First-principles data

We ran WC on trigonal GaInSb₂ in P3m1 (-1% biaxial strain parallel to (0001)) and found that its volume is 31.7 Å³ per atom.